| Compound | Space group | System | Functional | Remark | Result |
|---|---|---|---|---|---|
| alpha-gallium mononitride | - | Cd_Ga–Vac_N center, charge +1, spin 1/2, about Cs symmetry, nucleus: Ga with 4 N at 1.93 to 1.98 Å, 5.45 Å from the atom with the most spin, mean of 2 alike | DD-PBE0 on HSE06 geometries | this charge is never the stable one; rough, as it's sensitive to the k-mesh; the isotropic part lacks core polarization | ⁶⁹Ga isotropic hyperfine coupling 18.9 MHz; axial hyperfine coupling constant b of ⁶⁹Ga (with A∥ = a + 2b) 1.78 MHz |
| RuTi | Pm-3m | N bound to the Ru vacancy | r2SCAN+rVV10 on rescaled r2SCAN geometries | not checked against measurements | log10 of the vacancy concentration per host atom required to trap 50% of the N at 100 °C -24.6; log10 of the vacancy concentration per host atom required to trap 50% of the N at 400 °C -13.8; log10 of the vacancy concentration per host atom required to trap 50% of the N at 800 °C -8.8 |
| gas-phase ligand exchange between ScCl3 and In(CH3)3 to form Sc(CH3)Cl2 and In(CH3)2Cl | - | - | ωB97X-D3(BJ) | - | bond length r(Sc–Cl) (reactant 1, reacting bond) 2.27 Å; Mayer bond order of the reacting Sc-Cl bond in the first reactant 1.09; Hirshfeld charge of Sc in the first reactant 0.70 e; second reactant's reacting In–C bond length 2.15 Å; second-reactant Mayer bond order for the In–C bond that undergoes reaction 1.03; In Hirshfeld charge (reactant 2) 0.60 e |
| Pt at the Σ7 (21-30)[0001] symmetric tilt grain boundary in hcp Ru | - | most stable site, one solute atom per 0.61 nm² | r²SCAN | - | distance from the Pt solute to the nearest Ru atom 2.66 Å; Bader partial charge of the Pt impurity atom -0.52 e; Voronoi volume of the Pt solute 17.0 Å^3 |
| AlN (aluminium nitride) | P6_3mc | Al-site C at an a-type TED, Burgers vector 1/3⟨11-20⟩, line along [0001], glide plane (1-100), core structure: 4 ring, one defect per 10.0 Å of line | HSE06 on r2SCAN geometries | the same calculation in r2SCAN missed its lab check in Si; the clean core has a lower form, which was corrected for; the core shifts or is rebuilt, so it depends on the defects' spacing | segregation energy to the dislocation with E_F at VBM + 0.5 eV, sign chosen so that positive means attraction 5.22 eV; segregation energy to the dislocation with E_F at VBM + 3.72 eV, sign chosen so that positive means attraction 5.40 eV |
| diamond (111) face with all other surface sites capped by H atoms | - | reaction Cl* → Cl(g) (desorption of a radical) at a surface C atom, a neighbouring C bears H, 0.88 nm² cell | r2SCAN+rVV10 | - | d_C-Cl of the breaking bond, before rupture 1.87 Å |
| Be (beryllium) | P6_3/mmc | in shear on (0001) along [1-100], other stresses relaxed | r²SCAN | - | deformation energy (14.9% strain in shear) 82.1 meV per atom; deformation energy (15.8% strain in shear) 89.5 meV per atom; deformation energy (17.5% strain in shear) 102.3 meV per atom |
| Ir(CO)3_ads on iridium (100) | - | - | rev-vdW-DF2 | - | nearest-neighbour distance from adsorbate Ir to surface Ir 2.63 Å; shortest C–Ir bond length between adsorbate and surface 2.02 Å; maximum Ir–C bond distance in the adsorbate 2.06 Å; maximum C–O bond distance in the adsorbate 1.18 Å |